* Ho₂Te₄O₁₁ [C2/c], 300 K: DFT (r2SCAN) median group velocity of heat-carrying phonons along the direction of lowest thermal conductivity 1.5 km/s, median lifetime of heat-carrying phonons along the direction of lowest thermal conductivity 14 ps